{"compound": "Al2BiSbO8", "space_group": "Cmmm", "method": "r²SCAN+rVV10", "effective mass of electrons [m_0]": 0.24}
{"compound": "LuNiF6", "space_group": "R-3", "method": "PET-OMat-S (machine-learned potential)", "remark": "without LO-TO splitting", "highest-frequency Γ mode without LO–TO splitting [1/cm]": 643}
{"compound": "Li2CuSn", "space_group": "F-43m", "method": "DFT (LDA)", "remark": "doubtful: it includes the strain energy of another functional's geometry", "E_form [eV atom⁻¹]": -0.37}
{"compound": "Hg4Se3Te", "space_group": "R3m", "system": "biaxial ε∥ = +2.4%, (11-20) plane", "method": "Stillinger-Weber (force field)", "remark": "without LO-TO splitting", "highest-frequency Γ mode without LO–TO splitting [1/cm]": 207}
{"compound": "Be4SeTe3", "space_group": "P-4m2", "system": "P = 2 GPa", "method": "GFN1-xTB (tight binding)", "remark": "without LO-TO splitting", "highest-frequency Γ mode without LO–TO splitting [1/cm]": 684}
{"compound": "CdZnTe2", "space_group": "Pmc2_1", "system": "+1.5% shear deformation between [100] and [001]", "method": "PBE0", "computed minimum direct band gap [eV]": 2.461}
{"compound": "Mg2STe", "space_group": "P3m1", "system": "-3% uniaxial strain along [0001], other dimensions held", "method": "DFT-r2SCAN", "minimum optical phonon frequency ω_min at the Γ point (imaginary modes negative) [1/cm]": 30.57}
{"compound": "YMnFeSi2", "space_group": "I-4m2", "method": "DFT-HSE06", "computed E_gap [eV]": 0.00}
{"compound": "A15 Ti3Ir", "space_group": "Pm-3n", "system": "+1.2% biaxial strain in the (001) plane", "method": "DFT-r2SCAN", "remark": "without LO-TO splitting", "highest-frequency Γ mode without LO–TO splitting [1/cm]": 334}
{"compound": "BaSrNb2O6", "space_group": "Fm-3m", "system": "P = 5 GPa", "method": "DFT-PBEsol", "volume per atom [Å^3/atom]": 12.9}
{"compound": "TiSi3C4", "space_group": "Amm2", "method": "DFT-r2SCAN", "cell length a [Å]": 3.132, "length of lattice vector b [Å]": 6.315, "c [Å]": 8.920, "crystallographic density Dx [g cm⁻³]": 3.391, "average distance from each atom to its closest neighbor [Å]": 1.903, "minimum first-shell distance around Si [Å]": 1.875}
{"compound": "MoGaN2", "space_group": "P3m1", "method": "DFT-HSE06", "remark": "doubtful: it includes the strain energy of another functional's geometry", "E_form [eV atom⁻¹]": -0.07}